First-principles data

compound; symmetry; theory; result
CsMg2P3O10; Pbcn; r²SCAN; "mean Bader basin volume (Cs) 40.1 Å³; mean Bader basin volume (Mg) 4.9 Å³; mean Bader basin volume (P) 2.9 Å³; mean Bader basin volume (O) 17.8 Å³"
Pd6Bi; R-3m; r²SCAN; "mean Bader basin volume (Pd) 15.9 Å³; mean Bader basin volume (Bi) 18.0 Å³"
CaSc2Pd2; P4/mbm; r²SCAN; "mean Bader basin volume (Ca) 15.6 Å³; mean Bader basin volume (Sc) 12.9 Å³; mean Bader basin volume (Pd) 32.2 Å³"
Sr2Ag3InSb4; P-4m2; r2SCAN+rVV10; "mean Bader basin volume (Sr) 21.9 Å³; mean Bader basin volume (Ag) 23.5 Å³; mean Bader basin volume (In) 25.8 Å³; mean Bader basin volume (Sb) 33.2 Å³"
TiPdAg; I4mm; r²SCAN; "mean Bader basin volume (Ti) 10.2 Å³; mean Bader basin volume (Pd) 19.2 Å³; mean Bader basin volume (Ag) 18.6 Å³"
SrLaMg2; P4/mmm; r²SCAN; "mean Bader basin volume (Sr) 24.1 Å³; mean Bader basin volume (La) 35.5 Å³; mean Bader basin volume (Mg) 38.2 Å³"
HfZr2Zn6; P6/mmm; r²SCAN; "mean Bader basin volume (Hf) 15.8 Å³; mean Bader basin volume (Zr) 15.7 Å³; mean Bader basin volume (Zn) 17.4 Å³"
Na2AgPdF6; P1; r²SCAN; "mean Bader basin volume (Na) 8.4 Å³; mean Bader basin volume (Ag) 18.8 Å³; mean Bader basin volume (Pd) 12.9 Å³; mean Bader basin volume (F) 15.4 Å³"
Ag3(AsF6)I2; C2/m; r2SCAN+rVV10; "mean Bader basin volume (Ag) 22.5 Å³; mean Bader basin volume (As) 5.1 Å³; mean Bader basin volume (I) 36.5 Å³; mean Bader basin volume (F) 14.1 Å³"
C10H18F6N4Si; P21/c; r2SCAN+rVV10; "mean Bader basin volume (N) 10.9 Å³; mean Bader basin volume (H) 5.4 Å³; mean Bader basin volume (Si) 2.3 Å³; mean Bader basin volume (C) 9.8 Å³; mean Bader basin volume (F) 14.3 Å³"
TlSrScBr6; P-31c; r2SCAN+rVV10; "mean Bader basin volume (Tl) 33.0 Å³; mean Bader basin volume (Sr) 19.7 Å³; mean Bader basin volume (Sc) 10.4 Å³; mean Bader basin volume (Br) 41.4 Å³"
Ca2Rh3P3; Immm; r²SCAN; "mean Bader basin volume (Ca) 12.4 Å³; mean Bader basin volume (Rh) 18.7 Å³; mean Bader basin volume (P) 17.9 Å³"
CaCr4(PO4)4; P1; r2SCAN+U; "mean Bader basin volume (Ca) 12.6 Å³; mean Bader basin volume (Cr) 9.4 Å³; mean Bader basin volume (P) 2.8 Å³; mean Bader basin volume (O) 14.7 Å³"
BaFePuO6; P-31c; r2SCAN+U; "mean Bader basin volume (Ba) 26.1 Å³; mean Bader basin volume (Fe) 7.8 Å³; mean Bader basin volume (Pu) 13.1 Å³; mean Bader basin volume (O) 16.1 Å³"
Ta3Ir4Al; P4/mmm; r²SCAN; "mean Bader basin volume (Ta) 12.8 Å³; mean Bader basin volume (Ir) 19.8 Å³; mean Bader basin volume (Al) 4.2 Å³"
BaY(PO4)2; C2/m; r²SCAN; "mean Bader basin volume (Ba) 24.5 Å³; mean Bader basin volume (Y) 12.7 Å³; mean Bader basin volume (P) 2.8 Å³; mean Bader basin volume (O) 17.5 Å³"
Co2Pt; I41/amd; r²SCAN; "mean Bader basin volume (Co) 10.3 Å³; mean Bader basin volume (Pt) 17.0 Å³"
Rb3CaAs2O6; P-3m1; r²SCAN; "mean Bader basin volume (Rb) 25.7 Å³; mean Bader basin volume (Ca) 11.9 Å³; mean Bader basin volume (As) 21.2 Å³; mean Bader basin volume (O) 16.6 Å³"
CaCu9Sn4; I4/mcm; r²SCAN; "mean Bader basin volume (Ca) 15.3 Å³; mean Bader basin volume (Cu) 14.1 Å³; mean Bader basin volume (Sn) 21.3 Å³"
La2NiAu3; Pmm2; r²SCAN; "mean Bader basin volume (La) 21.8 Å³; mean Bader basin volume (Ni) 17.7 Å³; mean Bader basin volume (Au) 26.3 Å³"
Rb3Tl3CaBr8; R-3m; r2SCAN+rVV10; "mean Bader basin volume (Rb) 28.9 Å³; mean Bader basin volume (Tl) 33.6 Å³; mean Bader basin volume (Ca) 13.9 Å³; mean Bader basin volume (Br) 42.5 Å³"
Sc2NiPt; P4/mmm; r²SCAN; "mean Bader basin volume (Sc) 10.5 Å³; mean Bader basin volume (Ni) 19.9 Å³; mean Bader basin volume (Pt) 26.2 Å³"
Cs5S3; I4/m; r2SCAN+rVV10; "mean Bader basin volume (Cs) 36.4 Å³; mean Bader basin volume (S) 38.1 Å³"
LiSr3TcO6; R-3c; r²SCAN; "mean Bader basin volume (Li) 3.5 Å³; mean Bader basin volume (Sr) 16.3 Å³; mean Bader basin volume (Tc) 9.4 Å³; mean Bader basin volume (O) 14.7 Å³"